## an extra Co atom in amorphous Hf2Si2O5N2, charge +3, Fermi level at mid-gap, mean over cells' lowest sites
DD-PBE0 on r2SCAN geometries results
remark: not checked against measurements; a learned potential made the glass; charge or spin leaves the guest in some cells; this method may prefer other sites
solution energy (atomic Co reference): -1.20 eV